Calculated properties

At the HSE06 level, Si_{Y} in cubic yttrium oxide (Ia3̄) (charge +2, spin 1/2, on the Y site with 6 O at a mean 2.28 Å, about C1 symmetry, nucleus: Y with 6 O at 2.21 to 2.53 Å, 2.34 Å from the atom with the most spin) (remark: the isotropic part lacks core polarization) shows a smallest-magnitude principal value of the ⁸⁹Y hyperfine tensor of 5.18 MHz, a ⁸⁹Y HFC principal value (middle in magnitude) of 5.41 MHz and an yttrium-89 principal hyperfine coupling of greatest magnitude of 5.70 MHz.